Br-substituted In₂O₃ (Ia-3, 2.08% of O atoms replaced, dopant density 9.5×10²⁰ cm⁻³), periodic array of neutral dopants, at the undoped r2SCAN lattice, no spin-orbit coupling
functional: LAK on r²SCAN geometries
remark: not checked against measurements
shift on doping of the lowest level into which the valence band edge splits: -0.116 eV
spectral weight of the lowest level into which the valence band edge splits: 9 %
shift on doping of the second-lowest level into which the valence band edge splits: -0.022 eV
spectral weight of the second-lowest level into which the valence band edge splits: 74 %
shift on doping of the third-lowest level into which the valence band edge splits: 0.065 eV
spectral weight of the third-lowest level into which the valence band edge splits: 9 %

the reaction RhCl(CO)2* → Rh(CO)2* + Cl* on Rh(111)
functional: harmonic transition-state theory on r²SCAN+rVV10//rev-vdW-DF2
remark: the same calculation in rev-vdW-DF2 missed its lab check on barriers; a ligand is bound by another atom than usual; the slab's lower magnetic state isn't used
log10 of the backward rate constant in s⁻¹ (300 °C, per site at unit coverages): 8.2

amorphous solid Co₅₀W₅₀, melt-quenched, begun with parallel moments
functional: r²SCAN on PBEsol geometries
remark: this functional tends to overestimate metals' moments; a learned potential made the glass
density of states at the Fermi level: 0.85 states/(eV atom)

one carbon atom introduced into the amorphous Ta₅₀C₂₅N₂₅ structure, in one cell, at the highest saddle of the easiest endless path, with nearby atoms C 1.33, Ta 1.96, Ta 2.23, Ta 2.34 Å away
functional: DFT-r2SCAN
remark: a learned potential made the glass
Bader charge of C: -1.21 e
rough partial volume of C: 10.6 Å³
largest displacement of a host atom (one of Ta): 0.69 Å

hydroxylated m-ZrO₂(1̄11) (4.5 μ-OH per nm²), band of the O-H stretch of weakly hydrogen-bonded OH bonded to Zr (one mode per cell) at the reacting site after the step O-HfCl3* + H2O → O-HfCl2(OH)* + HCl (earlier: HfCl4 binds at O-H and loses Cl as HCl), 1.3 nm² cell
functional: DFT-PBEsol
remark: not checked against measurements; the product may have lower forms
infrared intensity (per cell, field normal to the surface): 15 km/mol

Si(110) with H termination away from the reaction site, reaction Ge2H6(g) → Ge2H5* + H* (dissociative adsorption) at two top atoms that face each other across a trough (bare Si and bare Si), 1.25 nm² cell
functional: transition-state theory on r²SCAN+rVV10
remark: this method missed its lab check on barriers; a barrierless path may exist
log10 of the rate constant of crossing the barrier in s⁻¹ (from the adsorbed state, 800 °C): 12.1

(100) surface of Si₀.₅Ge₀.₅ with each dimer capped by OH at silicon and H at germanium, the groups alternating sides along the row, surface O atom (bonded to Si, and to Zr of the adsorbate; level with the adsorbate-free surface's top heavy atom) beside reacted Zr(NMe2)4 (turned into C8H25N4Zr (with H from the slab, on O)), coverage 0.82 per nm²
functional: r²SCAN+rVV10
remark: one random arrangement of the alloy; other products may be lower
bond length O-Si: 1.62 Å
bond length O-Zr (to the adsorbate): 2.03 Å

monolayer of MoS2, then modified (added Cl: 2.9 per nm²), recoil ejection of MoCl3 from the surface, kick along the outward normal to the group MoCl3 as a whole, which has 2 Mo-S bonds to the surface and whose Mo lies 2.06 Å below the highest atom, 1.40 nm² cell at 0 K
functional: r²SCAN+rVV10 on r²SCAN geometries
remark: not checked against measurements
frozen-atom removal energy (to take neutral MoCl3 far away with every atom frozen): 4.03 eV

a Ga dangling bond (backed by three N) near the interface of SiO2 on the polar faces of Al0.25Ga0.75N, 0.6 Å into the Al0.25Ga0.75N from interface 1, the metal face, (0001), of Al0.25Ga0.75N against SiO2, total charge 0, reaction: among the atoms of Ga• + HF, a step that breaks F-H and forms Al-F and O-H
functional: DFT-HSE06
remark: one path at one site in one model; an end point may not be fully relaxed; the start is hardly a minimum; not checked against measurements
energy of the initial state relative to the neutral dangling bond alone and HF in the gas: -0.43 eV

HCOOH* → HCOO* + H* on Ir(111) precovered with 3.9 CO/nm², 1.03 nm² cell
functional: optB88-vdW//rev-vdW-DF2
remark: the same calculation in rev-vdW-DF2 missed its lab check on clean surfaces' barriers
activation barrier from the adsorbed reactant: 0.47 eV
reverse activation barrier from the separately adsorbed products: 0.90 eV
energy of the transition state less that on the clean surface, both relative to the gas: 0.15 eV

amorphous Ga2O3, metal atom (of those within 4 Å) whose 1s level changes most at interstitial H (charge +1)
functional: HSE06 ΔSCF on r²SCAN geometries
remark: not checked against measurements; a learned potential made the glass; without the cell's charged background, about 0.2 eV higher per unit of positive charge; some sites include a lasting rearrangement of the glass
core-level Ga 2p binding-energy shift (relative to its element's mean in the defect-free film, mean over 31 sites where that is Ga): 0.28 eV
core-level Ga 2p binding-energy shift (relative to its element's mean in the defect-free film, lowest of 31 sites where that is Ga): -0.49 eV
core-level Ga 2p binding-energy shift (relative to its element's mean in the defect-free film, highest of 31 sites where that is Ga): 0.81 eV
core-level Ga 2p binding-energy shift (relative to its element's mean in the defect-free film, mean over the 14 sites where it's bonded to 4 O): 0.41 eV
core-level Ga 2p binding-energy shift (relative to its element's mean in the defect-free film, mean over the 14 sites where it's bonded to 5 O): 0.23 eV
core-level Ga 2p binding-energy shift (relative to its element's mean in the defect-free film, mean over the 3 sites where it's bonded to 6 O): -0.12 eV

gas-phase proton-transfer reaction RuCl₄ + N₂H₄ → Ru(NH₂NH)Cl₃ + HCl
functional: transition-state theory with Eckart tunneling on ωB97M-V//ωB97X-D3(BJ)
remark: this method missed its lab check on rates; in ωB97M-V at 300 °C it's limited by collisions, so only an upper bound; a ground state's spin is unsure; needs a change of spin, so may be far slower; overstated, as the saddle lies below the reactants
log10 of the reaction probability per collision (100 °C, triplet path, high-pressure limit): 0.0
log10 of the reaction probability per collision (200 °C, triplet path, high-pressure limit): 0.0
log10 of the reaction probability per collision (300 °C, triplet path, high-pressure limit): -0.1
log10 of the reaction probability per collision (400 °C, triplet path, high-pressure limit): -0.3